- polar orthorhombic (Pca21) ZrO2 with Sc on 6.25% of the cation sites and Mo on 3.12% of the cation sites, fully relaxed, single Zr29Sc2MoO64 SQS: r²SCAN+rVV10 (remark: not checked against measurements) average high-frequency dielectric constant ε∞ 5.16
- Σ7 (321)[-111] symmetric tilt grain boundary in fcc Cu: r2SCAN (remark: not checked against measurements) ideal work of separation 2.79 J/m^2
- bulk AlF3 [R-3c], etch reaction AlF3(s) + 2 NH3(g) → AlF(NH2)2(g) + 2 HF(g): rev-vdW-DF2//r²SCAN+rVV10 (remark: only r2SCAN+rVV10 has a lab check's verdict) overall reaction energy, normalised to the number of atoms removed 4.66 eV
- interstitial O in a-InGaZnO4 at a reduced density of 5.24 g/cm³, at a site where it rests at charge 0 as a peroxide ion, with O bonded to Ga at 1.99 Å, In at 2.21 Å, and O bonded to Zn at 2.07 Å, In at 2.25 Å, Zn at 2.29 Å: r2SCAN (remark: a learned potential made the glass; not checked against measurements, and a related check on crystals missed; a single hole may be bound too weakly; one site in one model; includes a lasting rearrangement of the glass; a lower form of another sort isn't counted; the holes would rather be in the valence band) effective two-electron correlation energy (U_eff) -1.06 eV